## GaZn2NaTe4 in I-42m
DFT (r2SCAN) results
lattice thermal conductivity along a at 300 K by the Boltzmann equation in r2SCAN: 2.24 W/(m K)
lattice thermal conductivity along b at 300 K by the Boltzmann equation in r2SCAN: 2.24 W/(m K)
lattice thermal conductivity along c at 300 K by the Boltzmann equation in r2SCAN: 1.93 W/(m K)
free path beyond which half of the heat is carried at 300 K by the Boltzmann equation in r2SCAN: 23.8 nm
mean lattice thermal conductivity with one isotope of each element at 300 K by the Boltzmann equation in r2SCAN: 2.16 W/(m K)
share of the heat-carrying phonons' scattering that is by four-phonon collisions at 300 K by the Boltzmann equation in r2SCAN: 18.0 %

## IrPSe4 in P2/m
r2SCAN+rVV10 results
density: 6.94 g/cm³
energy above competing phases: 94 meV/atom
cohesive energy: 3.93 eV/atom

## ZnHg2S3 in Cmc21
DFT (r2SCAN) results
lattice thermal conductivity along a at 300 K by the Boltzmann equation in r2SCAN: 0.63 W/(m K)
lattice thermal conductivity along b at 300 K by the Boltzmann equation in r2SCAN: 0.66 W/(m K)
lattice thermal conductivity along c at 300 K by the Boltzmann equation in r2SCAN: 1.02 W/(m K)
free path beyond which half of the heat is carried at 300 K by the Boltzmann equation in r2SCAN: 31.4 nm
mean lattice thermal conductivity with one isotope of each element at 300 K by the Boltzmann equation in r2SCAN: 0.78 W/(m K)
share of the heat-carrying phonons' scattering that is by four-phonon collisions at 300 K by the Boltzmann equation in r2SCAN: 34.3 %

## Ni4Sb3Te5 in R3, compare: mixture
RPBE results
volume in RPBE: 22.27 Å³ per atom
formation energy in RPBE: -0.151 eV per atom

## TaNaN2 in R-3m
r2SCAN+rVV10 results
bulk modulus: 151 GPa

## Zn2BaO3 in Cmc21
vdW-DF3-opt2 results
density: 5.83 g/cm³
energy above competing phases: 5 meV/atom

## dolomite-type barium titanium borate
hybrid DFT (HSE06) results
formation energy: -2.9 eV/atom

## Co9ZrHf2 (01-15) in R-3m
DFT (r2SCAN) results
surface energy: 2.5 J/m2